First-principles data

1. ruthenium monosilicide (RuSi) (Pm-3m), free-standing [100] nanowire (d = 0.93 nm), 16 atoms/cell, cell formula Ru₈Si₈, 300 K, I ∥ wire axis: RPBE on rescaled r2SCAN geometries (remark: not checked against measurements; functionals differ widely on its moments; its moments gain little, and may vanish with more k-points) ballistic quantum conductance at ΔE_F = -0.2 eV 7.95 G₀, ballistic quantum conductance at ΔE_F = -0.1 eV 8.81 G₀, ballistic quantum conductance at ΔE_F = +0.1 eV 5.43 G₀, ballistic quantum conductance at ΔE_F = +0.2 eV 6.47 G₀
2. RhAl (Pm-3m), free-standing 1.83 nm diameter [110] nanowire, 84 atoms per repeat, as Al42Rh42, 300 K, current along the wire: PBEsol on rescaled r2SCAN geometries (remark: not checked against measurements; the k-mesh may miscount a channel) ballistic quantum conductance at ΔE_F = -0.2 eV 9.47 G₀, ballistic quantum conductance at ΔE_F = -0.1 eV 9.06 G₀, ballistic quantum conductance at ΔE_F = +0.1 eV 12.0 G₀, ballistic quantum conductance at ΔE_F = +0.2 eV 12.7 G₀